First-principles data

transition-state theory on HSE06-D3(BJ)//r2SCAN+rVV10 with a ωB97M-V cluster correction gives the etch step (*O)SiF3 + HCl(g) → *OH + SiClF3(g) (HCl breaking the last Si-O back bond; once the site has reacted with 2 HF) on a-SiO2 (4.1 F/nm²) (Si site with initial Si-F bond lengths of 1.56, 1.57 and 1.57 Å and Si-O of 1.60 Å, cleavage of the 1.60 Å bond, 1.45 nm² surface cell) (remark: r2SCAN+rVV10 missed its lab check on barriers; one patch of a glass that a learned potential made; one site of one small amorphous model; the surface is metastable, as it has a lower form) a log10 of the rate of crossing the barrier in s⁻¹ (from the gas at 1 Torr, per free site, 25 °C) of -20.5, a log10 of the rate of crossing the barrier in s⁻¹ (from the gas at 1 Torr, per free site, 250 °C) of -10.9, a log10 of the rate of crossing the barrier in s⁻¹ (from the gas at 1 Torr, per free site, 600 °C) of -5.7, a log10 of the rate constant of crossing the barrier in s⁻¹ (from the adsorbed state, 25 °C) of -13.5 and a log10 of the rate constant of crossing the barrier in s⁻¹ (from the adsorbed state, 250 °C) of -2.6.

transition-state theory on rev-vdW-DF2//r2SCAN+rVV10 predicts that the reaction SiH3Cl(g) → SiH3* + Cl* (dissociative adsorption) at two top atoms that face each other across a trough (bare Si and bare Si) on H-covered Si(110) surface, apart from the reacting sites (lateral cell area of 1.25 nm²) (remark: r2SCAN+rVV10 missed its lab check on barriers) has a log10 of the rate of crossing the barrier in s⁻¹ (from the gas at 1 Torr, per free site, 400 °C) of 2.4, a log10 of the rate of crossing the barrier in s⁻¹ (from the gas at 1 Torr, per free site, 600 °C) of 2.6, a log10 of the rate of crossing the barrier in s⁻¹ (from the gas at 1 Torr, per free site, 800 °C) of 2.7, a log10 of the rate of crossing the barrier in s⁻¹ (from the gas at 1 Torr, per free site, 1000 °C) of 2.8, a log10 of the rate constant of crossing the barrier in s⁻¹ (from the adsorbed state, 400 °C) of 10.6 and a log10 of the rate constant of crossing the barrier in s⁻¹ (from the adsorbed state, 600 °C) of 10.9.

transition-state theory on r2SCAN+rVV10 predicts that the etch step (*Ge)SiBr3 + HF(g) → *GeH + SiBr3F(g) (HF breaking the last Si-Ge back bond) on H-covered Ge(111) with one adatom bound to each topmost Ge (1.25 nm² slab model) (remark: this method missed its lab check on barriers) has a log10 of the rate of crossing the barrier in s⁻¹ (from the gas at 1 Torr, per free site, 25 °C) of -22.8, a log10 of the rate of crossing the barrier in s⁻¹ (from the gas at 1 Torr, per free site, 250 °C) of -11.9, a log10 of the rate of crossing the barrier in s⁻¹ (from the gas at 1 Torr, per free site, 600 °C) of -6.0, a log10 of the rate constant of crossing the barrier in s⁻¹ (from the adsorbed state, 25 °C) of -17.5 and a log10 of the rate constant of crossing the barrier in s⁻¹ (from the adsorbed state, 250 °C) of -5.2.

transition-state theory on HSE06-D3(BJ)//r2SCAN+rVV10 predicts that the reaction N-H* + SnCl4 → N-SnCl3* + HCl (first ligand exchange) on β-Si3N4(0001) slab with 6.0 NH2 and 6.0 NH surface sites per nm² (lateral cell size 1.50 nm²) (remark: r2SCAN+rVV10 missed its lab check on barriers) has a log10 of the rate of crossing the barrier in s⁻¹ (from the gas at 1 Torr, per free site, 300 °C) of 0.4, a log10 of the rate of crossing the barrier in s⁻¹ (from the gas at 1 Torr, per free site, 400 °C) of 0.4, a log10 of the rate constant of crossing the barrier in s⁻¹ (from the adsorbed state, 100 °C) of -4.3, a log10 of the rate constant of crossing the barrier in s⁻¹ (from the adsorbed state, 200 °C) of -0.9, a log10 of the rate constant of crossing the barrier in s⁻¹ (from the adsorbed state, 300 °C) of 1.3 and a log10 of the rate constant of crossing the barrier in s⁻¹ (from the adsorbed state, 400 °C) of 2.9.

transition-state theory on HSE06-D3(BJ)//r2SCAN+rVV10 predicts that the reaction NH2N(CH3)2(g) → NH2* + N(CH3)2* (dissociative adsorption; NH2 goes to the As atom and N(CH3)2 to the Ga atom) at two bonded surface atoms (bare Ga and bare As) on clean GaAs(110) (1.35 nm² cell) (remark: r2SCAN+rVV10 missed its lab check on barriers; a spin crossing wasn't calculated) has a log10 of the rate of crossing the barrier in s⁻¹ (from the gas at 1 Torr, per free site, 400 °C) of -2.5, a log10 of the rate of crossing the barrier in s⁻¹ (from the gas at 1 Torr, per free site, 550 °C) of -1.8, a log10 of the rate of crossing the barrier in s⁻¹ (from the gas at 1 Torr, per free site, 700 °C) of -1.3, a log10 of the rate constant of crossing the barrier in s⁻¹ (from the adsorbed state, 400 °C) of -0.6, a log10 of the rate constant of crossing the barrier in s⁻¹ (from the adsorbed state, 550 °C) of 2.0 and a log10 of the rate constant of crossing the barrier in s⁻¹ (from the adsorbed state, 700 °C) of 3.8.